First-principles data

According to rev-vdW-DF2, the reaction Mo(C6H6)2* → Mo(C6H6)* + C6H6* on Mo(321) precovered with 6.6 CO per nm² (1.67 nm² cell) (remark: the saddle has no imaginary mode on a rigid slab; a lower path may have been missed) has a breaking Mo-C bond distance at the TS of 3.06 Å, a total net Bader charge of the adsorbed species in the TS geometry of -1.23 e and a ZPE correction to Ea,fwd of -0.03 eV.